First-principles data

Sc₃YAl₂N₆ [P3̄m1, trigonal] / PBEsol / bulk modulus 213 GPa
RhCu3 [Pmmm] / PBEsol / bulk modulus 193 GPa